Computed values

1. HfTaAg (P4/nmm): PET-OMAD-S (machine-learned potential) C44 68.77 GPa, Hill-averaged Poisson ratio 0.331, longitudinal sound velocity v_l (polycrystalline) 3.795 km/s, S-wave velocity of the polycrystalline material 1.908 km/s, Debye temperature derived from elastic moduli 241.3 K